a-InGaZnO<sub>4</sub> cooled at a rate of 3 × 10¹² K/s, O atom (bonded to 1 In, 1 Ga and 1 Zn; 3.63 Å from the defect) at interstitial H (charge -1; as H on metal; nearest metals Ga at 1.7 Å, Zn at 1.8 Å, Ga at 2.5 Å, In at 2.9 Å and In at 3.2 Å) by LAK on r2SCAN geometries (remark: such values missed their lab check; a learned potential made the glass; usually not the lowest form at this charge) -> quadrupole coupling C_Q of ¹⁷O -4.62 MHz
a-Ga<sub>2</sub>O<sub>3</sub>, O atom (bonded to 3 Ga; 3.01 Å from the defect) at interstitial H (charge -1; as a hydroxyl; nearest metals Ga at 2.0 Å, Ga at 2.5 Å, Ga at 2.5 Å, Ga at 3.1 Å and Ga at 3.7 Å) by LAK on r2SCAN geometries (remark: such values missed their lab check; a learned potential made the glass; metals trap two of the electrons, and in HSE06 such forms are almost never as stable as charge +1; the sign means little, as η is near 1) -> quadrupole coupling C_Q of ¹⁷O 4.55 MHz
amorphous InZnO_x (In/Zn = 1/1), O atom (bonded to 2 In and 2 Zn; 3.92 Å from the defect) at interstitial H (charge +1; as a hydroxyl; nearest metals In at 2.5 Å, In at 2.6 Å, In at 2.9 Å, In at 3.2 Å and Zn at 3.2 Å) by r²SCAN (remark: such values missed their lab check; a learned potential made the glass; includes a lasting rearrangement of the glass) -> quadrupole coupling C_Q of ¹⁷O 1.66 MHz, field-gradient asymmetry η 0.45
amorphous In-Ga-Zn oxide (In:Ga:Zn = 5:1:3), O atom (bonded to 2 In and 2 Zn at 1.92 to 2.61 Å), defect-free, quenched sample 3 by r²SCAN (remark: such values missed their lab check; a learned potential made the glass) -> quadrupole coupling C_Q of ¹⁷O 1.96 MHz, field-gradient asymmetry η 0.50